According to PBEsol+SOC, SrZnYTaO6 [F-43m, no. 216] has a directionally averaged hole effective mass (harmonic mean) of 0.692 m0.

At the GGA-PBEsol level, the Fe-Ru-In compound FeRu4In5 [P4/mmm, no. 123] shows a mean atomic volume of 16 Å³ per atom.

At the LDA level, the Sr-Cd-Zn compound SrCd6Zn4 [P-6m2, no. 187] shows a density of electronic states g(E) within roughly 0.4 eV on either side of the Fermi level of 0.298 states/eV per atom.

According to MACE-MPA-0 (machine-learned potential), the Mn-Au compound Mn2Au3 [I4/mmm, no. 139] has a formation energy per atom of -0.1 eV atom⁻¹.